First-principles data

| formula | system | theory | remark | result |
|---|---|---|---|---|
| bare α-quartz SiO2(0001), closed by siloxane bridges | etch step (*O)2SiF2 + HF(g) + NH3(g) → (*O)SiF3 + *OH + NH3(g) (HF breaking the Si-O back bond, with NH3 as the proton's relay; once the site has reacted with 2 HF), 1.44 nm² cell | r2SCAN+rVV10 | one edge is a state of the slab's back; the saddle covers only a later part of the step | calculated gap of the thin slab with its surface states (at the transition state) 6.11 eV |
| NH<sub>2</sub>/NH-terminated β-Si<sub>3</sub>N<sub>4</sub>(0001) (6.0 and 6.0 nm⁻², respectively) | reaction N-H* + Pt(MeCp)Me3 → N-Pt(MeCp)Me2* + CH4 (first ligand exchange), simulation cell of area 1.50 nm² | HSE06-D3(BJ)//r2SCAN+rVV10 | - | calculated gap of the thin slab with its surface states (before the step) 4.14 eV; highest occupied level of the slab (before the step, relative to vacuum) -4.87 eV; lowest unoccupied level of the slab (before the step, relative to vacuum) -0.73 eV; calculated gap of the thin slab with its surface states (after the step, with any gaseous product gone) 3.19 eV; highest occupied level of the slab (after the step, with any gaseous product gone, relative to vacuum) -4.62 eV; lowest unoccupied level of the slab (after the step, with any gaseous product gone, relative to vacuum) -1.43 eV |
| H/Si(100)-(2×1) with one H at each end of every dimer | reaction Si-H* + SiH3Me → Si-SiH2Me* + H2 (ligand exchange on a hydrogen-ended surface), simulation cell of area 1.18 nm² | r2SCAN+rVV10 | its k-points omit Γ, so the gap may be too wide | calculated gap of the thin slab with its surface states (before the step) 1.69 eV; calculated gap of the thin slab with its surface states (at the transition state) 1.69 eV; calculated gap of the thin slab with its surface states (after the step, with any gaseous product gone) 1.69 eV |
| dimerized Si<sub>0.5</sub>Ge<sub>0.5</sub>(100)-(2×1) with all dimer atoms singly capped by chlorine | etch step (*Ge)GeCl3 + HCl(g) → *GeH + GeCl4(g) (HCl breaking the last Ge-Ge back bond; once the site has reacted with 2 Cl2), Ge–Cl = 2.17/2.17/2.18 Å and Ge–Ge = 2.57 Å at the reacting Ge before scission of its 2.57 Å bond, 1.22 nm² supercell | HSE06-D3(BJ)//r2SCAN+rVV10 | includes the strain of a crowded layer; its k-points omit Γ, so the gap may be too wide; may include the relief of strain in an etched pit; one random arrangement of the alloy | calculated gap of the thin slab with its surface states (after the step, with any gaseous product gone) 2.06 eV; highest occupied level of the slab (after the step, with any gaseous product gone, relative to vacuum) -6.62 eV; lowest unoccupied level of the slab (after the step, with any gaseous product gone, relative to vacuum) -4.56 eV |